Calculations on near-interface N_O in an a-SiO₂/a-InGaZnO₄ stack (3.0 Å into the a-InGaZnO₄ from interface 1) with r²SCAN (remark: one site in one model; a metastable level in HSE06; the glass itself may hold the carrier; includes a wider rearrangement of the stack; its depth differs with its charge; the same calculation in HSE06 missed its lab check) yield a defect level (+2/+1) above EV of a-InGaZnO₄ of 0.35 eV and a defect level (+1/0) above EV of a-InGaZnO₄ of 1.41 eV.